First-principles data

| compound | case | functional | remark | lowest harmonic frequency in the band [1/cm] | harmonic wavenumber of the highest mode in the band [1/cm] |
|---|---|---|---|---|---|
| α-cristobalite SiO2(101) with 4.9 single silanols per nm² | band of the Si-O stretch of OH bonded to Si (mixed with the motion of the slab's own bonds; the higher in wavenumber of 2 such; 2 modes per cell) at the reacting site after the step O-SiMe3* + AlMe3 → O-AlMe2* + SiMe4 (earlier: SiMe3(NMe2) binds at O-H and loses NMe2 as HNMe2), 1.6 nm² cell | r2SCAN+rVV10 | such values missed their lab check in r2SCAN+rVV10; the product may have lower forms | 965 | 983 |